First-principles data

Ba$_{3}$C$_{3}$IrN$_{3}$ [P6$_{3}$/m]
functional: r2SCAN+SOC
formation energy per atom: -0.82 eV atom⁻¹

LaP$_{2}$Pt$_{2}$Sr [P$\bar{3}$m1]
functional: DFT-PBEsol
formation energy per atom: -1.28 eV atom⁻¹

As$_{4}$Fe$_{2}$Hf$_{7}$Ni$_{2}$Zr [Cm]
functional: PET-OMat-S (machine-learned potential)
formation energy per atom: -0.73 eV atom⁻¹

Ti3B3N [Cmcm]
functional: DFT (LDA)
remark: doubtful: it includes the strain energy of another functional's geometry
formation energy per atom: -1.41 eV atom⁻¹

Hf$_{2}$MoO$_{6}$ [C2/m]
functional: DFT-PBEsol
formation energy per atom: -2.89 eV atom⁻¹

Al$_{2}$CoPd$_{4}$Pt$_{2}$ [Cm]
functional: SOGGA
remark: doubtful: it includes the strain energy of another functional's geometry
formation energy per atom: -0.51 eV atom⁻¹

Al$_{8}$HfIrTi [I4/mmm]
functional: DFT-PBEsol
formation energy per atom: -0.48 eV atom⁻¹

CuF$_{6}$Zr [C2/m]
functional: mBEEF
remark: doubtful: it includes the strain energy of another functional's geometry
formation energy per atom: -3.18 eV atom⁻¹

Mo$_{3}$NbS$_{4}$Se$_{4}$ [Cm], 2D sheet, thickness 1 layer
functional: HSE06+D3(BJ)
remark: doubtful: it includes the strain energy of another functional's geometry
formation energy per atom: -0.79 eV atom⁻¹

CaCu$_{2}$GeS$_{4}$ [I$\bar{4}$2m]
functional: PET-OMat-S+D3(BJ) (machine-learned potential)
formation energy per atom: -0.82 eV atom⁻¹

Ag2BiInS4 [Pmn21]
functional: DFT (r2SCAN)
formation energy per atom: -0.40 eV atom⁻¹

Ba$_{4}$Ge$_{4}$Mg$_{3}$Zn [Imm2]
functional: SevenNet-0 (machine-learned potential)
formation energy per atom: -0.50 eV atom⁻¹

M-type LuTaO4 [C2/c]
functional: DFT-PBEsol
formation energy per atom: -3.31 eV atom⁻¹

BaFeN$_{3}$ [C2/m]
functional: hybrid DFT (HSE06)
remark: doubtful: it includes the strain energy of another functional's geometry
formation energy per atom: -0.14 eV atom⁻¹

LaLu$_{2}$NbO$_{7}$ [Cmcm]
functional: BLYP
remark: doubtful: it includes the strain energy of another functional's geometry
formation energy per atom: -3.58 eV atom⁻¹

AlAsGa$_{3}$P$_{2}$Sb [P1]
functional: DFT (r2SCAN)
formation energy per atom: -0.42 eV atom⁻¹

FeRhTaZn [F$\bar{4}$3m]
functional: DFT (r2SCAN)
formation energy per atom: -0.27 eV atom⁻¹

Mo$_{5}$TiV$_{6}$ [Cmmm]
functional: DFT (r2SCAN)
formation energy per atom: -0.10 eV atom⁻¹

KRhSe$_{2}$ [P$\bar{3}$m1]
functional: LAK
remark: doubtful: it includes the strain energy of another functional's geometry
formation energy per atom: -0.86 eV atom⁻¹

GeHf$_{6}$Sn$_{2}$ [P$\bar{6}$2m]
functional: TM
formation energy per atom: -0.59 eV atom⁻¹

CaMgP2Se6 [R3]
functional: DFT (LDA)
remark: doubtful: it includes the strain energy of another functional's geometry
formation energy per atom: -0.72 eV atom⁻¹

trigonal In4GaAlSb6 [P3m1]
functional: PET-MAD-S 1.6 (machine-learned potential)
formation energy per atom: -0.23 eV atom⁻¹

CaPtZnAl2 [I4mm]
functional: mBEEF
remark: doubtful: it includes the strain energy of another functional's geometry
formation energy per atom: -0.73 eV atom⁻¹

CoF$_{8}$Zn$_{3}$ [C2/m]
functional: DFT-PBEsol
formation energy per atom: -2.13 eV atom⁻¹

Ca$_{3}$Li$_{3}$SnZn$_{5}$ [Imm2]
functional: DFT-PBEsol
formation energy per atom: -0.19 eV atom⁻¹

inverse Heusler Mn2CoGe [F-43m]
functional: DFT (r2SCAN)
remark: doubtful: it includes the strain energy of another functional's geometry
formation energy per atom: 0.04 eV atom⁻¹

FeCu8 [I4/mmm]
functional: hybrid DFT (HSE06)
remark: not the ground state; doubtful: it includes the strain energy of another functional's geometry
formation energy per atom: 0.07 eV atom⁻¹

Mo$_{2}$SSe$_{3}$ [P$\bar{1}$]
functional: HSE06+D3(BJ)
formation energy per atom: -0.64 eV atom⁻¹

Ag$_{2}$CoO$_{6}$TeZn [C2]
functional: DFT (LDA)
remark: doubtful: it includes the strain energy of another functional's geometry
formation energy per atom: -0.97 eV atom⁻¹

BiC$_{3}$Ti$_{4}$ [R$\bar{3}$m]
functional: DFT (r2SCAN)
formation energy per atom: -0.83 eV atom⁻¹

AgMnSe$_{2}$ [R3m]
functional: hybrid DFT (HSE06)
remark: not the ground state; doubtful: it includes the strain energy of another functional's geometry
formation energy per atom: -0.46 eV atom⁻¹

PTa [I4$_{1}$md]
functional: DFT (r2SCAN)
formation energy per atom: -1.02 eV atom⁻¹